We ran RPBE//rev-vdW-DF2 on the reaction CHCHCCH* → CHCCHC* + H* on Ru(10-15) and found that its forward barrier E_a,fwd, referenced to the adsorbed reactant is 0.33 eV.